DFT results

compound  case  theory  remark  energy required to detach a single atom from the cluster onto the bare surface as an isolated adatom [eV]
Mg4 cluster adsorbed on monolayer MoTe2  lowest form found, unreacted with the surface  r2SCAN+rVV10  this method missed its lab check; the program warned about an electronic state  0.49
Re5 cluster adsorbed on monolayer MoS2  lowest form found, unreacted with the surface  DFT-PBEsol  the same calculation in r2SCAN+rVV10 missed its lab check; the intact adatom is only metastable; rests on an intact structure that is metastable against reacting with the surface; the program warned about an electronic state  3.60
Sb_5/SiO2(101) (α-cristobalite, 2.4 OSiMe3 nm⁻², 2.4 OH nm⁻²)  lowest form found, unreacted with the surface  DFT-PBEsol  the same calculation in r2SCAN+rVV10 missed its lab check; an atom lies within the surface; may include a change of the surface itself; includes the cost of raising sunken adatoms to the surface  1.81
In_5 cluster on β-Si3N4(10-10) with 4.5 NH2 and 4.5 NH groups per nm²  lowest form found, unreacted with the surface  DFT-PBEsol  the same calculation in r2SCAN+rVV10 missed its lab check; may include a change of the surface itself  0.93